Calculated properties

Calculations on Pt15MoS16 (C2/m, #12) with r2SCAN meta-GGA yield a magnetic moment of 0.00 Bohr magnetons per atom.
Calculations on the (11-23) surface plane of Al3O3(PO4) (R3m, #160) with r2SCAN meta-GGA yield an E_surf of 1.77 J/m².
Calculations on YZr2VO8 (P2/c) with r2SCAN meta-GGA yield a modulus of rigidity (G) of 58 GPa and a Young's modulus E of 155 GPa.
With r2SCAN meta-GGA, we obtain for Rb5Ti8O18 (Pm, #6) a modulus of rigidity (G) of 36 GPa and a Young's modulus E of 95 GPa.
Calculations on LaNiF6 (R-3, #148) with HSEsol yield an E_form of -3.11 eV per atom.
With r2SCANh, we obtain for Mg6Ge9N16 (P1, #1) a V/N of 11.8 Å3/atom.
Calculations on pyrite-type MgTe2 with r2SCAN+rVV10 yield an E_form of -0.71 eV per atom.
Calculations on Ti2ON2 (P1, #1) with r2SCAN meta-GGA yield a magnetic moment of 0.00 Bohr magnetons per atom.
Calculations on the (10-12) surface plane of Y5Sn3 (P6_3/mcm, #193) with r2SCAN meta-GGA yield an E_surf of 1.05 J/m².
With r2SCAN+U, scaled to measurement, we obtain for MgHf(BO3)2 (R-3) an Eem(Mn²⁺) from r²SCAN+U of 1.94 eV.
With r2SCAN meta-GGA, we obtain for Mg2Cu3Ge (P4_132, #213) a compression modulus of 102 GPa.
With derived from a search for surface states (r2SCAN), we obtain for ZnAl2As2Te (Cmc21) a bulk bandgap retention at the surface with a semilocal functional of 95 %.